formula & space group & system & theory & surface energy [J/m2] \\
\hline
wurtzite boron monophosphide & - & (11$\bar{2}$0) slab, top layer BP, then BP & DFT (r2SCAN) & 1.73 \\
orthorhombic calcium platinum antimonide CaPtSb & Pnma, no. 62 & (100) slab, top layer Ca, then PtSb & DFT (r2SCAN) & 0.87 \\
rhombohedral calcium iridium oxide Ca$_2$Ir$_3$O$_8$ & R$\bar{3}$m, no. 166 & (01$\bar{1}$2) slab, top layer a half-occupied layer of Ir, then O & DFT (r2SCAN) & 1.31 \\
SnP & I4mm & (110) surface, ending in SnP over SnP & DFT (r2SCAN) & 0.50 \\
tetragonal scandium indium oxide Sc$_4$In$_2$O & I4/mmm, no. 139 & (101) slab, top layer a half-occupied layer of ScO, then Sc & DFT (r2SCAN) & 1.37 \\
tetragonal UGeS & P4/nmm, no. 129 & (100) slab, top layer a half-occupied layer of UGeS, then UGeS & DFT (r2SCAN) & 1.20 \\
tetragonal distrontium rhodate (Sr$_2$RhO$_4$) & I4$_1$/acd, no. 142 & (103) slab, top layer SrO (out of Sr$_2$RhO$_2$), then O, SrRhO (out of Sr$_2$RhO$_2$), O, O, Sr$_2$RhO$_2$, O, O, Sr$_2$RhO$_2$ and O & DFT (r2SCAN) & 1.26 \\
orthorhombic scandium titanium nitride ScTi$_2$N$_3$ & Immm, no. 71 & (001) slab, top layer a half-occupied layer of ScN, then TiN & DFT (r2SCAN) & 2.16 \\
cubic Sr$_8$Rh$_5$ intermetallic & Pm$\bar{3}$m, no. 221 & (111) slab, top layer a half-occupied layer of Rh, then 4 Sr & DFT (r2SCAN) & 0.52 \\
rhodonite (Mn$_4$CaSi$_5$O$_{15}$) & - & (100) slab, top layer MnO, then O & r2SCAN+U & 1.03 \\
Hf3N4 & C2/m & (201) surface, ending in N over Hf & DFT (r2SCAN) & 1.22 \\
orthorhombic strontium erbium copper sulfide SrErCuS$_3$ & Cmcm, no. 63 & (130) slab, top layer Cu, then SrS & DFT (r2SCAN) & 0.58 \\
tetragonal yttrium aluminum antimonide Y$_5$Al$_2$Sb & I4/mcm, no. 140 & (001) slab, top layer a half-occupied layer of Sb, then 2 Y & DFT (r2SCAN) & 0.81 \\
tetragonal indium gallium arsenide In$_2$GaAs$_3$ & I$\bar{4}$m2, no. 119 & (001) slab, top layer a half-occupied layer of Ga, then As & r2SCAN+rVV10 & 0.88 \\
triclinic C$_8$H$_8$NO$_9$Pr & P$\bar{1}$, no. 2 & (1$\bar{1}$0) slab, top layer a half-occupied layer of H, then C, H, HO, 2 H, CO, C and CHO$_3$ & r2SCAN+rVV10 & 0.55 \\
NaCl-type yttrium monobismuthide & - & (111) slab, top layer a half-occupied layer of Y, then Bi & r2SCAN+rVV10 & 1.44 \\
Ca2AuN & Cmcm & (021) surface, ending in CaAu over N & DFT (r2SCAN) & 0.82 \\
orthorhombic PrNi$_2$In intermetallic & Pmma, no. 51 & (001) slab, top layer In, then Pr & DFT (r2SCAN) & 0.72 \\
Fe6Ge2B & P-62m & (10-10) surface, ending in Fe over Ge & DFT (r2SCAN) & 1.62 \\
orthorhombic lithium metatantalate (LiTaO$_3$) & Pnma, no. 62 & (011) slab, top layer O, then a half-occupied layer of Li and TaO & DFT (r2SCAN) & 0.75 \\
Hf2Au & I4/mmm & (101) surface, ending in half a plane of Au over Hf & DFT (r2SCAN) & 2.07 \\
orthorhombic Sc$_2$SiS & Cmcm, no. 63 & (010) slab, top layer S, then Sc & DFT (r2SCAN) & 0.55 \\
monoclinic Ge$_2$TeSe & Pm, no. 6 & (010) slab, top layer a half-occupied layer of GeTe, then GeSe & r2SCAN+rVV10 & 0.40 \\
hexagonal HoAgSn intermetallic & P6$_3$mc, no. 186 & (10$\bar{1}$0) slab, top layer a half-occupied layer of Ho, then AgSn & DFT (r2SCAN) & 1.46 \\